Calculated properties

BaSr3Ca2Tc2O12 in P-4
functional: MS1
remark: doubtful: it includes the strain energy of another functional's geometry
E_mix (ref. Ba2CaTcO6 and Sr2CaTcO6, both I4/m): 4.738 meV per atom